* Ba₂InSbSe₅ (space group Cmc2₁, No. 36), substitutional Cr impurity at the In site: r²SCAN+rVV10 with HSE06 band edges (remark: further charges may be stable; By its imaginary polar vibration the perfect crystal would distort at 0 K, and these numbers are for the undistorted form) trap level E_t − E_v (+1/0) 0.48 eV, trap depth E_c − E_t (+1/0) 0.99 eV, trap level E_t − E_v (0/-1) 0.71 eV, trap depth E_c − E_t (0/-1) 0.77 eV, trap level E_t − E_v (-1/-2) 1.29 eV, trap depth E_c − E_t (-1/-2) 0.19 eV
* CaAl2Te4 (space group P4/nbm), Al on Ca's site: r²SCAN+rVV10 with HSE06 band edges trap level E_t − E_v (+1/0) 0.79 eV, trap depth E_c − E_t (+1/0) 1.19 eV, trap level E_t − E_v (0/-1) 1.00 eV, trap depth E_c − E_t (0/-1) 0.98 eV
* hexagonal diamond silicon (space group P6₃/mmc, No. 194), interstitial Si: hybrid DFT (HSE06) (remark: further charges may be stable) trap level E_t − E_v (+2/0) 0.29 eV, trap depth E_c − E_t (+2/0) 0.69 eV
* Zn2Si2As3P (space group C2), interstitial H: hybrid DFT (HSE06) trap level E_t − E_v (+1/-1) 1.01 eV, trap depth E_c − E_t (+1/-1) 0.78 eV
* Cd4TeSe3 (space group P-43m), Li on Cd's site: DD-RSH-CAM (remark: further charges may be stable) trap level E_t − E_v (+1/-1) 0.41 eV, trap depth E_c − E_t (+1/-1) 1.43 eV
* luzonite-type In₀.₂₅Ga₀.₇₅As, substitutional Mg impurity at the In site: hybrid DFT (HSE06) trap level E_t − E_v (0/-1) 0.03 eV, trap depth E_c − E_t (0/-1) 0.97 eV
* barium metatantalate (BaTa₂O₆) (space group P3̄1m, No. 162), substitutional K impurity at the Ba site: hybrid DFT (HSE06) (remark: further charges may be stable) trap level E_t − E_v (+1/-1) 0.73 eV, trap depth E_c − E_t (+1/-1) 5.21 eV
* In₆MoO₁₂ (space group R3̄, No. 148), Mo-site vacancy: hybrid DFT (HSE06) trap level E_t − E_v (+4/+3) 1.11 eV, trap depth E_c − E_t (+4/+3) 2.56 eV, trap level E_t − E_v (-1/-2) 2.08 eV, trap depth E_c − E_t (-1/-2) 1.59 eV, trap level E_t − E_v (-2/-6) 2.32 eV, trap depth E_c − E_t (-2/-6) 1.35 eV
* NaCa2Si3O8(OH) (space group P-1), Si vacancy, site 2i at 0.15 0.55 0.78: r²SCAN with HSE06 band edges trap level E_t − E_v (-1/-2) 3.05 eV, trap depth E_c − E_t (-1/-2) 3.71 eV, trap level E_t − E_v (-2/-4) 4.13 eV, trap depth E_c − E_t (-2/-4) 2.63 eV
* LaMg₃Bi₃ (space group R3̄, No. 148), Bi-site vacancy: r²SCAN+rVV10 with HSE06 band edges trap level E_t − E_v (+1/0) 0.72 eV, trap depth E_c − E_t (+1/0) 0.33 eV
* pyrite-type ruthenium diselenide, substitutional N impurity at the Se site: hybrid DFT (HSE06) trap level E_t − E_v (+3/+2) 0.35 eV, trap depth E_c − E_t (+3/+2) 0.91 eV, trap level E_t − E_v (+2/+1) 0.62 eV, trap depth E_c − E_t (+2/+1) 0.64 eV, trap level E_t − E_v (+1/0) 0.71 eV, trap depth E_c − E_t (+1/0) 0.55 eV
* monoclinic Cu₂SiS₃ (space group Cc, No. 9), Si antisite on the S site, site 4a at 0.39 0.08 0.14: hybrid DFT (HSE06) (remark: further charges may be stable) trap level E_t − E_v (0/-1) 0.67 eV, trap depth E_c − E_t (0/-1) 1.79 eV, trap level E_t − E_v (-1/-2) 1.63 eV, trap depth E_c − E_t (-1/-2) 0.82 eV